Simulation summary

1. Ti₃Sb on top of diamond(111): r²SCAN with HSE06 band edges (remark: this method failed its lab check) n-SBH 3.86 eV, p-SBH 1.44 eV